First-principles data

Calculations on Al₅NAs₂Sb₂ in R3m (on the lattice of Ga5NAs2Sb2) with r²SCAN yield an electronic DOS in a window of about ±0.2 eV centered on the Fermi energy of 0.087 states/eV per atom.
Calculations on Mo₈Cr in I4/mmm (+2% biaxial strain in the (001) plane, other dimensions held) with HSE yield an electronic DOS in a window of about ±0.2 eV centered on the Fermi energy of 0.457 states/eV per atom.
With r²SCAN, we obtain for Sc₄CoPt₃ in Pmm2 an electronic DOS in a window of about ±0.2 eV centered on the Fermi energy of 0.722 states/eV per atom and a spin polarisation near the Fermi level of -2.32 %.
Calculations on Ti₄SnSiC₂ in P-6m2 (+1% uniaxial strain along [11-20], other dimensions held) with r2SCAN+D3(BJ)-ATM yield an electronic DOS in a window of about ±0.2 eV centered on the Fermi energy of 0.393 states/eV per atom, an energy difference ΔE with respect to the unstrained lattice of 1.244 meV per atom and an axial stress under uniaxial loading (tensile positive) of 2.942 GPa.
With r2SCAN+D3(BJ), we obtain for V3S3Se2Te in P3m1 an electronic DOS in a window of about ±0.2 eV centered on the Fermi energy of 0.228 states/eV per atom, a spin polarisation near the Fermi level of -18.43 % and a maximum spin magnetic moment on a single atom of 1.106 μ_B.
With LDA+SOC, we obtain for ReCo3 in P63/mmc (on the lattice of ReIr3) (remark: doubtful) an electronic DOS in a window of about ±0.2 eV centered on the Fermi energy of 1.314 states/eV per atom.
With LDA (VWN), we obtain for β′-CuZn an electronic DOS in a window of about ±0.2 eV centered on the Fermi energy of 0.244 states/eV per atom and an average electron speed at the Fermi level of 13.58 10⁵ m/s.
With BEEF-vdW, we obtain for SnTe₃ in P4/nmm (started as P4/nmm) an electronic DOS in a window of about ±0.2 eV centered on the Fermi energy of 0.491 states/eV per atom.
Calculations on Bi₅As₄Se in Immm with GGA-PBEsol yield an electronic DOS in a window of about ±0.2 eV centered on the Fermi energy of 0.379 states/eV per atom.
Calculations on ZrTa₃Pt₂Ge₄ in Cm with GGA-PBEsol yield an electronic DOS in a window of about ±0.2 eV centered on the Fermi energy of 0.380 states/eV per atom.
Calculations on Hg₂ZnS₂Se in I4mm (on the lattice of Cd2ZnS2Se) with rSCAN yield an electronic DOS in a window of about ±0.2 eV centered on the Fermi energy of 0.312 states/eV per atom.
Calculations on SrHg2InBi in C2/m with HSE (remark: doubtful) yield an electronic DOS in a window of about ±0.2 eV centered on the Fermi energy of 0.125 states/eV per atom.
Calculations on CoPtNi₂Si₄ in I4mm (+2.4% biaxial strain in the (001) plane) with mTASK yield an electronic DOS in a window of about ±0.2 eV centered on the Fermi energy of 0.252 states/eV per atom.
With rVV10, we obtain for Ta₂MoPt in P4/mmm an electronic DOS in a window of about ±0.2 eV centered on the Fermi energy of 0.840 states/eV per atom and an average electron speed at the Fermi level of 4.094 10⁵ m/s.
Calculations on InGeSb in R3m with HSE yield an electronic DOS in a window of about ±0.2 eV centered on the Fermi energy of 0.363 states/eV per atom.
Calculations on CaSc₂In₄ in I4/mmm with r2SCAN+rVV10 yield an electronic DOS in a window of about ±0.2 eV centered on the Fermi energy of 0.738 states/eV per atom.
Calculations on Ti₂Sn in P6₃/mmc (+3.6% shear strain between [1-100] and [0001]) with vdW-DF-cx (remark: doubtful: the average over energy may be far from the value at the Fermi level itself, and can even change the other way) yield an electronic DOS in a window of about ±0.2 eV centered on the Fermi energy of 0.647 states/eV per atom.
Calculations on Ta₄SnC₂As in P-6m2 (+2.4% biaxial strain in the (0001) plane, other dimensions held) with HSE12s yield an electronic DOS in a window of about ±0.2 eV centered on the Fermi energy of 0.293 states/eV per atom, an energy difference ΔE with respect to the unstrained lattice of 23.70 meV per atom and a direction-averaged in-plane stress σ_ip (positive for tension) of 10.31 GPa.
With GGA-PBEsol, we obtain for Ru₂TiNiAl₄ in P4mm an electronic DOS in a window of about ±0.2 eV centered on the Fermi energy of 0.650 states/eV per atom.
Calculations on Ru₃Al₂Si in Cmmm (+4.5% biaxial strain in the (100) plane) with r²SCAN yield an electronic DOS in a window of about ±0.2 eV centered on the Fermi energy of 0.595 states/eV per atom, an energy difference ΔE with respect to the unstrained lattice of 64.85 meV per atom and a direction-averaged in-plane stress σ_ip (positive for tension) of 16.53 GPa.
With HSE, we obtain for WAs2 in Cmc21 (-1% uniaxial strain along [001]) an electronic DOS in a window of about ±0.2 eV centered on the Fermi energy of 0.118 states/eV per atom.
With LAK, we obtain for NiCuAl₂ in P4/mmm (-1% biaxial strain in the (001) plane) an electronic DOS in a window of about ±0.2 eV centered on the Fermi energy of 0.219 states/eV per atom and an average electron speed at the Fermi level of 9.065 10⁵ m/s.
With mBEEF, we obtain for Fe₃CoPt₄ in C2/m an electronic DOS in a window of about ±0.2 eV centered on the Fermi energy of 0.452 states/eV per atom, a spin polarisation near the Fermi level of -34.97 % and a maximum spin magnetic moment on a single atom of 3.287 μ_B.
With SCAN, we obtain for ZrMnGe in I4/mmm (+2.25% uniaxial strain along [001], other dimensions held) an electronic DOS in a window of about ±0.2 eV centered on the Fermi energy of 0.750 states/eV per atom, a spin polarisation near the Fermi level of -33.59 % and a maximum spin magnetic moment on a single atom of 2.762 μ_B.